rev-vdW-DF2 gives 2H-WTe2 (remark: doubtful) a hole conductivity effective mass (directional harmonic mean) of 1.122 m_e.